FeRuTiGe (F$\bar{4}$3m) by PET-OMat-S (machine-learned potential) → formation energy -0.5 eV/atom
Sr3Zn3SiGe2 (R32) by DFT-r2SCAN → formation energy -0.6 eV/atom